triclinic CGeSi4 (space group P-1) by DFT-PBEsol (remark: doubtful) => hole effective mass mh* harmonically averaged over directions 0.285 m₀
monoclinic HfPtS4 (space group P2/m), two-dimensional structure, 2-layer by optB88-vdW (remark: doubtful: the cells may differ in a second way, such as a distortion that only some of them made, so their differences needn't come from the stated change) => hole effective mass mh* harmonically averaged over directions 0.580 m₀
rhombohedral AlGa2In2P5 (space group R3m) by DFT (LDA) => hole effective mass mh* harmonically averaged over directions 0.199 m₀
hexagonal GaInS2 (space group P63mc) by DFT (LDA) => hole effective mass mh* harmonically averaged over directions 0.266 m₀, GH 20.61 GPa, E_Hill 52.06 GPa, elastic modulus C11 99.87 GPa, elastic modulus C12 30.35 GPa